HSE06 gives GaInNa$_2$S$_4$ (Amm2) a mass density of 2.989 g/cm³, a mean distance to the closest neighbouring atom of 2.436 Å, a unit-cell edge length a of 3.869 Å, a lattice parameter b of 7.753 Å, a c-axis length of 13.29 Å and an average first-shell bond length around the S site of 2.528 Å.

HSE06+D3 predicts that C$_6$H$_9$BrN$_2$Se$_2$ (C2/c) has a mass density of 2.341 g/cm³, a mean distance to the closest neighbouring atom of 1.280 Å, a unit-cell edge length a of 21.69 Å, a lattice parameter b of 7.877 Å, a c-axis length of 11.54 Å and an interaxial angle β in the conventional cell of 93.10 degrees.

rVV10 predicts that Pt$_2$ReSSe$_5$ (P3m1) has a mass density of 8.639 g/cm³, a mean distance to the closest neighbouring atom of 2.541 Å, a unit-cell edge length a of 3.714 Å, a c-axis length of 16.14 Å and a mean distance d$_{avg}$ of the 6 nearest atoms from the Re site of 2.586 Å.

PBEsol gives CuCo (P$\bar{6}$m2) (under an applied pressure of 2 GPa) a mass density of 9.431 g/cm³, a mean distance to the closest neighbouring atom of 2.447 Å and a shortest interatomic distance involving Cu of 2.447 Å.

r2SCAN predicts that Mn2Co3PtNi2 (Pmm2) has a mass density of 10.23 g/cm³, a mean distance to the closest neighbouring atom of 2.521 Å, a unit-cell edge length a of 3.451 Å, a lattice parameter b of 5.290 Å, a c-axis length of 5.325 Å and a mean distance d$_{avg}$ of the 12 nearest atoms from the Mn site of 2.585 Å.

r2SCAN+D3(BJ) predicts that C$_5$H$_4$N$_2$Se$_2$ (P2$_1$/m) has a mass density of 2.710 g/cm³, a mean distance to the closest neighbouring atom of 1.259 Å, a unit-cell edge length a of 6.808 Å, a lattice parameter b of 5.627 Å, a c-axis length of 8.201 Å and an interaxial angle β in the conventional cell of 102.7 degrees.

PBEsol gives Ni$_4$PtPd$_2$Mn (P4/mmm) a mass density of 11.65 g/cm³, a mean distance to the closest neighbouring atom of 2.577 Å, a unit-cell edge length a of 3.719 Å, a c-axis length of 7.188 Å and a mean distance d$_{avg}$ of the 12 nearest atoms from the Pd site of 2.600 Å.

PBEsol predicts that Ta3Mn5Co3Zn (P3m1) has a mass density of 12.02 g/cm³, a mean distance to the closest neighbouring atom of 2.436 Å, a unit-cell edge length a of 4.694 Å, a c-axis length of 7.674 Å and a mean distance d$_{avg}$ of the 16 nearest atoms from the Ta site of 2.785 Å.

PBEsol gives PdCo$_6$Ge$_4$ (P3m1) a mass density of 9.011 g/cm³, a mean distance to the closest neighbouring atom of 2.330 Å, a unit-cell edge length a of 3.941 Å, a c-axis length of 10.28 Å and a mean distance d$_{avg}$ of the 11 nearest atoms from the Pd site of 2.625 Å.

PBEsol predicts that Cd$_2$BaRb$_2$Se$_4$ (C2/m) has a mass density of 4.789 g/cm³, a mean distance to the closest neighbouring atom of 2.889 Å, a unit-cell edge length a of 17.02 Å, a lattice parameter b of 4.427 Å, a c-axis length of 8.377 Å and an interaxial angle β in the conventional cell of 111.2 degrees.

HSE06 gives ZrAl$_2$SrO$_6$ (R32) a mass density of 5.371 g/cm³, a mean distance to the closest neighbouring atom of 1.954 Å, a unit-cell edge length a of 5.252 Å, a c-axis length of 12.77 Å and a mean distance d$_{avg}$ of the 12 nearest atoms from the Sr site of 2.650 Å.

PBEsol predicts that Li$_2$Ge$_2$Se$_3$ (C2/m) has a mass density of 4.045 g/cm³, a mean distance to the closest neighbouring atom of 2.506 Å, a lattice parameter b of 4.066 Å, a c-axis length of 6.706 Å and a mean distance d$_{avg}$ of the 5 nearest atoms from the Ge site of 2.778 Å.

r2SCAN gives CuAgBi2O4 (P1) a mass density of 7.325 g/cm³, a mean distance to the closest neighbouring atom of 2.106 Å, a unit-cell edge length a of 4.309 Å, a lattice parameter b of 5.410 Å, a c-axis length of 7.443 Å and a mean distance d$_{avg}$ of the 3 nearest atoms from the Bi site of 2.174 Å.

r2SCAN gives Hg$_3$CdSTe$_3$ (Pmm2) a mass density of 7.141 g/cm³, a mean distance to the closest neighbouring atom of 2.714 Å, a unit-cell edge length a of 4.530 Å, a lattice parameter b of 9.075 Å, a c-axis length of 6.386 Å and a mean distance d$_{avg}$ of the 4 nearest atoms from the Cd site of 2.727 Å.

HSE06 gives Ca$_2$KCsAs$_2$ (P4mm) a mass density of 3.121 g/cm³, a mean distance to the closest neighbouring atom of 3.165 Å, a unit-cell edge length a of 5.163 Å, a c-axis length of 8.025 Å and a mean distance d$_{avg}$ of the 4 nearest atoms from the As site of 2.973 Å.

PBEsol gives RhPt$_2$Fe (I$\bar{4}$m2) a mass density of 16.41 g/cm³, a mean distance to the closest neighbouring atom of 2.694 Å, a unit-cell edge length a of 3.828 Å, a c-axis length of 7.581 Å and a mean distance d$_{avg}$ of the 12 nearest atoms from the Pt site of 2.698 Å.

PBEsol predicts that GaScYN$_3$ (Imm2) has a mass density of 5.771 g/cm³, a mean distance to the closest neighbouring atom of 2.190 Å, a unit-cell edge length a of 3.195 Å, a lattice parameter b of 4.661 Å, a c-axis length of 9.492 Å and a mean distance d$_{avg}$ of the 6 nearest atoms from the Ga site of 2.242 Å.

HSE06+D3 predicts that C$_{12}$H$_{10}$As$_2$Te$_2$ (P1) has a mass density of 2.488 g/cm³, a mean distance to the closest neighbouring atom of 1.306 Å, a unit-cell edge length a of 4.713 Å, a lattice parameter b of 9.255 Å, a c-axis length of 9.801 Å and an average first-shell bond length around the As site of 1.659 Å.

PBEsol gives MnFeSe$_3$ (Cmc2$_1$) a mass density of 7.230 g/cm³, a mean distance to the closest neighbouring atom of 2.344 Å, a unit-cell edge length a of 3.480 Å, a lattice parameter b of 18.64 Å, a c-axis length of 4.925 Å and a mean distance d$_{avg}$ of the 7 nearest atoms from the Mn site of 2.458 Å.

r2SCAN gives W (Pm-3n) a mass density of 18.92 g/cm³, a mean distance to the closest neighbouring atom of 2.601 Å, a unit-cell edge length a of 5.053 Å and an average first-shell bond length around the W site of 2.912 Å. Experimentally, W (Pm-3n) has a density of 18900 kg/m³ (β-W) and a = 5.04 Å (β (A15), unstable phase).

r2SCAN predicts that AgNaIn2Te4 (I-4) has a mass density of 5.005 g/cm³, a mean distance to the closest neighbouring atom of 2.838 Å, a unit-cell edge length a of 6.746 Å, a c-axis length of 12.70 Å and a mean distance d$_{avg}$ of the 4 nearest atoms from the Na site of 3.007 Å.

r2SCAN gives ZrGa$_2$O$_5$ (Cmcm) a mass density of 5.313 g/cm³, a mean distance to the closest neighbouring atom of 1.938 Å, a unit-cell edge length a of 3.701 Å, a lattice parameter b of 9.949 Å, a c-axis length of 10.55 Å and a mean distance d$_{avg}$ of the 6 nearest atoms from the Zr site of 2.108 Å.

r2SCAN gives Al$_2$InAs$_2$Sb (Cm) a mass density of 4.571 g/cm³, a mean distance to the closest neighbouring atom of 2.520 Å, a unit-cell edge length a of 13.95 Å, a lattice parameter b of 4.229 Å, a c-axis length of 5.985 Å and an interaxial angle β in the conventional cell of 115.0 degrees.

PBEsol gives UPt2In (Fm-3m) (remark: not the ground state) a mass density of 16.12 g/cm³, a mean distance to the closest neighbouring atom of 2.919 Å, a unit-cell edge length a of 6.740 Å and a mean distance d$_{avg}$ of the 8 nearest atoms from the Pt site of 2.919 Å.